According to PBE0-D3(BJ)/SMD//B3LYP-D4, the aqueous-phase oxidation of the germanium–silicon bond in GeH2(OH)-SiH3 (a model cluster for SiGe) using H2O2 as the oxidant along with HF (microsolvated by 3 additional waters, 1 M etchant with its components preassociated, oxidation via a stepwise route) (remark: this method missed its lab check; ωB97M-V's barriers for Ge and SiGe are far above those from measured etch rates) has a Gibbs energy barrier at 25 °C (largest rise from the reactants or any minimum reached first) of 79.7 kJ/mol and a log10 of the Eyring rate per bond in s⁻¹ (25 °C, 1 mol/L of preassociated etchant) of -1.2.
According to r²SCAN-D4/SMD//B3LYP-D4, the oxidation of the Ge–Ge bond in the germanium cluster model GeH2(GeH3)–GeH3 by HO2⁻ in aqueous solution (oxidation in a single elementary step, 1 molar etchant, 4 more waters included explicitly) (remark: this method missed its lab check; ωB97M-V's barriers for Ge and SiGe are far above those from measured etch rates) has a Gibbs energy barrier at 25 °C (largest rise from the reactants or any minimum reached first) of 82.9 kJ/mol and a log10 of the Eyring rate per bond in s⁻¹ (25 °C, 1 mol/L of etchant) of -1.7.
According to ωB97M-V/C-PCM//B3LYP-D4, the reaction of H3O⁺(aq) with the SiGe model cluster Ge(SiH3)2(OH)-SiH3 that hydrolyzes the Ge–Si bond (dissociative (D) path, alternative to the lowest located, +3 explicit H2O, 1 M etchant) (remark: this method missed its lab check; rough, as a constrained structure stands in for a saddle; probably too high, as the hydronium must stay beside the bond; ωB97M-V's barriers for Ge and SiGe are far above those from measured etch rates) has a Gibbs energy barrier at 25 °C (largest rise from the reactants or any minimum reached first) of 195.5 kJ/mol.
At the PBE0-D3(BJ)/SMD//B3LYP-D4 level, the aqueous reaction TiF3-OSi(OH)3 + HF (Ti–O cleavage, Ti silicate cluster model) (explicit solvation by 3 further H2O, 1 mol dm⁻³ etchant, mechanism in which the metal first coordinates the new ligand) (remark: this method missed its lab check; the metal has fewer neighbors than in many solids, so may react far more easily than its film; the metal may hold too few waters; ωB97M-V's barriers on metals are below measured ones; forms with a further bridge, which can be much lower, were left out) shows a Gibbs energy barrier at 25 °C (largest rise from the reactants or any minimum reached first) of 32.9 kJ/mol and a log10 of the Eyring rate per bond in s⁻¹ (25 °C, 1 mol/L of etchant) of 7.0.
According to r²SCAN-D4/SMD//B3LYP-D4, the aqueous cleavage of the Si-O bond of Si(OH)2F-OSiH3 (a cluster model of SiO2) by water (4 further explicit waters, in pure water, associative path) (remark: this method missed its lab check) has a Gibbs energy barrier at 25 °C (largest rise from the reactants or any minimum reached first) of 49.1 kJ/mol and a log10 of the Eyring rate per bond in s⁻¹ (25 °C, in pure water) of 4.2.
At the r²SCAN-D4/SMD//B3LYP-D4 level, the wet chemical oxidation of the Ge-Si bond in SiGe (cluster model Ge(SiH3)3-SiH3) by ClO⁻ in water (3 additional explicit water molecules, 1 M etchant, single-step oxidation, alternative to the lowest pathway found) (remark: this method missed its lab check; only the oxidant's O transfer was searched, and its Cl transfer may be much faster; ωB97M-V's barriers for Ge and SiGe are far above those from measured etch rates) shows a Gibbs energy barrier at 25 °C (largest rise from the reactants or any minimum reached first) of 55.1 kJ/mol.
According to LC-ωPBE-D3(BJ)/SMD//B3LYP-D4, the aqueous cleavage of the Si-N bond of Si(NH2)F2-N(SiH3)2 (a cluster model of silicon nitride) by OH⁻ with N(CH3)4⁺ (3 further explicit waters, etchant at 1 mol/L, its parts already together, an alternative to the lowest path found, associative path) (remark: this method missed its lab check; ωB97M-V's Si-N barriers are far below those from measured etch rates) has a Gibbs energy barrier at 25 °C (largest rise from the reactants or any minimum reached first) of 65.2 kJ/mol.
At the r²SCAN-D4/SMD//B3LYP-D4 level, the aqueous cleavage of the Si-O bond of SiF3-OAl(OH)3⁻ (a cluster model of a silicate of Al) by water (+3 explicit H2O, pure H2O, associative) (remark: this method missed its lab check; the metal has fewer neighbors than in many solids, so may react far more easily than its film; the metal may hold too few waters; forms with a further bridge, which can be much lower, were left out) shows a Gibbs energy barrier at 25 °C (largest rise from the reactants or any minimum reached first) of 43.0 kJ/mol and a log10 of the Eyring rate per bond in s⁻¹ (25 °C, in pure water) of 5.3.
At the r²SCAN-D4/SMD//B3LYP-D4 level, hydrolysis of SiH2(OH)–GeH3 (a cluster mimicking SiGe) at the Si–Ge bond promoted by H3PO4(aq) (reactants plus 3 explicit H2O, etchant conc. 1 M, direct non-adduct route) (remark: this method missed its lab check; ωB97M-V's barriers for Ge and SiGe are far above those from measured etch rates) shows a Gibbs energy barrier at 25 °C (largest rise from the reactants or any minimum reached first) of 92.9 kJ/mol and a log10 of the Eyring rate per bond in s⁻¹ (25 °C, 1 mol/L of etchant) of -3.5.
According to ωB97M-V/SMD//B3LYP-D4, the reaction in which ClO⁻ in water oxidizes the silicon–silicon bond of the Si model cluster SiH(OH)2-SiH3 (1 M etchant, +3 explicit H2O, multi-step oxidation) (remark: this method missed its lab check; only the oxidant's O transfer was searched, and its Cl transfer may be much faster) has a Gibbs energy barrier at 25 °C (largest rise from the reactants or any minimum reached first) of 35.7 kJ/mol, a log10 of the Eyring rate per bond in s⁻¹ (25 °C, 1 mol/L of etchant) of 6.5 and a log10 of the second-order Eyring rate constant per bond in L mol⁻¹ s⁻¹ (25 °C, dilute limit) of 6.5.
According to LC-ωPBE-D3(BJ)/SMD//B3LYP-D4, the reaction in water of the HF2⁻ anion with the silicon nitride model compound Si(OH)3-NHSiH3 to break the Si–N bond (plus 4 explicit H2O, etchant conc. 1 M, proceeding associatively) (remark: this method missed its lab check; ωB97M-V's Si-N barriers are far below those from measured etch rates) has a Gibbs energy barrier at 25 °C (largest rise from the reactants or any minimum reached first) of 50.6 kJ/mol and a log10 of the Eyring rate per bond in s⁻¹ (25 °C, 1 mol/L of etchant) of 3.9.
According to DLPNO-CCSD(T)/CBS//B3LYP-D4 plus ωB97M-V/SMD solvation, the reaction in water of the OH⁻ anion with the silicon nitride model compound Si(NH2)2(OH)-NHSiH3 to break the Si–N bond (2 additional explicit water molecules, 1 M etchant, associative pathway, not the lowest path found) (remark: this method missed its lab check; ωB97M-V's Si-N barriers are far below those from measured etch rates) has a Gibbs energy barrier at 25 °C (largest rise from the reactants or any minimum reached first) of 66.4 kJ/mol.